Simulation summary

| compound | symmetry | system | theory | remark | result |
|---|---|---|---|---|---|
| TiZrC2 | P4/mmm | on the lattice of TiTaC2 | revPBE | - | bulk modulus 314 GPa |
| orthorhombic AlSc3N4 | #65 | - | MACE-MPA-0+D3(BJ) (machine-learned potential) | - | bulk modulus 237 GPa |
| trigonal Zr2SeTe3 | #156 | - | DFT-LDA | doubtful: it includes the strain energy of another functional's geometry | formation energy -0.86 eV/atom |
| trigonal Ni2NBr | #156 | - | PET-OMat-S (machine-learned potential) | without LO-TO splitting | highest zone-center phonon 678 cm-1 |
| 1T-HfS2 | P-3m1 | +1.5% biaxial strain in the (0001) plane | HSE06 hybrid DFT | - | computed smallest direct gap 2.647 eV |
| orthorhombic Cd4S3Se | #25 | +0.8% biaxial strain in the (001) plane | DFT (PBE) | - | lattice constant a 4.271 Å; lattice constant b 8.549 Å; lattice constant c 5.920 Å; density 4.799 g/cm³; mean distance to the nearest neighbour 2.584 Å; shortest distance from Cd to its first shell of neighbours 2.568 Å |
| Mo5Al3 | I4/mcm | - | r2SCAN meta-GGA | - | volume 15.3 Å³/atom |
| RuPt2Ni3Si6 | P4mm | - | optB88-vdW | - | volume 13.4 Å³/atom |